First-principles data

| compound | symmetry | system | theory | result |
|---|---|---|---|---|
| B2 NiAl | - | (110) surface, 14.3 Å thick | GGA-PBEsol | D(E) averaged from about 0.2 eV below to about 0.2 eV above E_F 0.511 states/eV per atom |
| monoclinic MoReS₃Se | Pm, monoclinic | free-standing 2D crystal, layer count 1 | LDA | calculated band gap 0.00 eV |